First-principles data

- MoWSe₂Te₂ (Imm2): GGA-PBE (remark: doubtful: it includes the strain energy of another functional's geometry) formation energy -0.33 eV/atom
- Nb₂Hf₃CN₄ (R-3m), neutral Nb_Hf center (site 2 of 2), 40-atom supercell, referenced to the pure elements: PET-OMat-S (machine-learned potential) formation energy 1.62 eV
- Ni₂SbAs (P-6m2): MACE-MPA-0 (machine-learned potential) formation energy -0.25 eV/atom
- VSi2, (001) film, about 10 Å thick: SCAN work function 4.21 eV
- TaHfSe₄ (C2/m), 2D form, 1-layer: LDA (remark: doubtful) density of states within about 0.2 eV of the Fermi level 0.398 states/eV per atom
- SnZrGe₄Si₂O₁₆ (Cm): GGA-PBE (remark: doubtful: it includes the strain energy of another functional's geometry) formation energy -1.88 eV/atom
- SiPCl (P1), Br substituting for Cl, 1 in 10: revPBE+D3(BJ) (remark: doubtful: it includes the strain energy of another functional's geometry) substitution energy 0.32 eV
- C14 Laves phase Co₂Ta: WC density of states within about 0.4 eV of the Fermi level 1.391 states/eV per atom
- Mo₃WS₂Se₆ (Cm): HSE06@PBE calculated widest gap near the Fermi level 1.325 eV, calculated gap between filled and empty levels 1.325 eV
- Ba₄F₄I₃Cl (I4mm): SevenNet-l3i5 (machine-learned potential) formation energy -3.05 eV/atom
- NaCl-type hafnium monocarbide, W_Hf center, 1 out of 16: PET-MAD-S 1.6 (machine-learned potential) substitution energy 2.03 eV
- GeCr2SiTe6 (R3), Sn substituting for Cr (site 1 of 2), 1 in 6: GGA-PBEsol (remark: doubtful: the moment doesn't fit the electron count, so bands are partly filled on this k-mesh) net spin moment of the cell 14.75 μB, largest spin moment on one atom 3.631 μB
- AlSc₃In₂N₆ (Cm): GGA-PBE (remark: doubtful) hole mass (harmonic mean over directions) 0.795 m_e
- Ba2AgAuBi2 (P-6m2), (11-20) surface, 5.0 Å film: GGA-PBE ionization energy 3.58 eV
- Al3As2Sb (Imm2): HSE calculated band gap 1.73 eV
- AlCrMo (110) surface (I4mm), thickness t = 4.3 Å: MACE-MPA-0 (machine-learned potential) surface energy 1.96 J/m2